Simulation summary

When a free-standing 0.43 nm thick (10-11) film of TaSi2 in P6222 (11 atomic layers, both faces Si-terminated and cut 0.67 Å above the next Si layer, 300 K, current along [1-210], by projection on atomic spheres) is calculated with DFT (r2SCAN) (remark: magnetic here, unlike the bulk, perhaps spuriously; functionals differ widely on its moments; very sensitive to the Fermi level), the share of the ballistic conductance (layer 1 from the top, Si) is 3.3 %, the share of the ballistic conductance (layer 2 from the top, Si) is 5.6 %, the share of the ballistic conductance (layer 3 from the top, Si) is 3.2 %, the share of the ballistic conductance (layer 4 from the top, Si) is 5.0 %, the share of the ballistic conductance (layer 5 from the top, Ta) is 19.1 % and the share of the ballistic conductance (layer 6 from the top, Ta) is 25.2 %.
When a suspended (101)-oriented film, 0.59 nm in thickness, of MoSi₂ in I4/mmm, no. 139 (conduction along [010] at 300 K, partitioned by atomic-sphere projection weights, slab of 6 atomic layers cleaved to leave Si 0.99 Å above the underlying Mo plane on each face, ordered array of 7.4 N adatoms per nm² on the upper face) is calculated with DFT (r2SCAN) (remark: partly reconstructed from the ideal cut; magnetic here, unlike the bulk, perhaps spuriously; functionals differ widely on its moments), the share of the ballistic conductance (layer 6 from the top, Si) is 9.1 %.